Task: estimate the PET-MAD-S 1.6 (machine-learned potential) result for Ga3AlAs2Sb2 (space group P3m1) (-1% biaxial strain in the (11-20) plane).
Answer: lowest optical phonon at the zone centre (negative if imaginary) 43.29 cm⁻¹

Q: What does rVV10 give for rhombohedral In2S2Te (space group No. 160)?
A: The lowest optical phonon at the zone centre (negative if imaginary) is -43.83 cm⁻¹.

Q: What does PBEsol give for hexagonal HfAgGa (space group No. 187) (in the HfPdGa lattice)?
A: The lowest optical phonon at the zone centre (negative if imaginary) is 92.17 cm⁻¹.

Task: estimate the SevenNet-l3i5 (machine-learned potential) result for K3AuO2 (space group Ibam) (on the lattice of K3AgO2).
Answer: lowest optical phonon at the zone centre (negative if imaginary) 19.66 cm⁻¹

Q: What does SOGGA give for LaAgMgIn4 (space group P4/mmm)?
A: The lowest optical phonon at the zone centre (negative if imaginary) is 58.68 cm⁻¹.

Task: estimate the PBEsol result for monoclinic Nb3W2Mo (space group No. 10).
Answer: lowest optical phonon at the zone centre (negative if imaginary) 106.6 cm⁻¹

Task: estimate the PBEsol result for Cd4STe3 (space group P3m1).
Answer: lowest optical phonon at the zone centre (negative if imaginary) 23.08 cm⁻¹, mean lattice thermal conductivity at 300 K 3.046 W/(m K), lattice thermal conductivity across the c axis at 300 K 3.153 W/(m K), lattice thermal conductivity along the c axis at 300 K 2.833 W/(m K) and mean lattice thermal conductivity at 300 K with a single isotope of each element 3.079 W/(m K)

Q: What does PET-OMat-S (machine-learned potential) give for Cu3N (space group Pm-3m) (+0.75% biaxial strain in the (001) plane)?
A: The lowest optical phonon at the zone centre (negative if imaginary) is 93.25 cm⁻¹.

Task: estimate the PET-OMat-S (machine-learned potential) result for tetragonal WFe4 (space group No. 139).
Answer: lowest optical phonon at the zone centre (negative if imaginary) 127.7 cm⁻¹

Task: estimate the LDA result for α-Ti (space group P63/mmc) (-0.5% uniaxial strain along [11-20]).
Answer: lowest optical phonon at the zone centre (negative if imaginary) 99.51 cm⁻¹

Task: estimate the PET-OMAD-S (machine-learned potential) result for orthorhombic Cu2SiO3 (space group No. 36) (remark: doubtful).
Answer: lowest optical phonon at the zone centre (negative if imaginary) 30.61 cm⁻¹

Task: estimate the SevenNet-0 (machine-learned potential) result for tetragonal W3As4 (space group No. 139) (remark: doubtful: it relaxed to a cell whose proportions differ from the given one's by over 8%).
Answer: lowest optical phonon at the zone centre (negative if imaginary) -102.7 cm⁻¹